{"formula": "freestanding HfO₂ membrane with (111) faces and 5 cation layers, derived from the polar oIII polymorph (Pca2_1)", "case": "polar axis c, with 4 H2O taken up on each face and 1 × (H⁺ taken off on the positive face and H⁺ added on the negative face) per 45 Å² cell", "xc": "r²SCAN+rVV10", "remark": "not checked against measurements; some molecules are loosely bound and turn easily; sensitive to the arrangement of H", "vacuum level difference between the polar faces (positive minus negative) [eV]": 1.00, "ionization energy shift with respect to the bare film (referenced to the bulk band edge, average of both faces) [eV]": -1.67}
{"formula": "freestanding Hf₀.₅Zr₀.₅O₂ membrane with (101) faces and 8 cation layers, derived from the polar oIII polymorph (Pca2_1)", "case": "polar axis c, Hf and Zr in alternate planes, with 1 × (NH2⁻ added on the positive face and H⁺ added on the negative face) per 37 Å² cell", "xc": "PBEsol on r²SCAN+rVV10 geometries", "remark": "not checked against measurements; sensitive to the arrangement of H", "vacuum level difference between the polar faces (positive minus negative) [eV]": 0.35}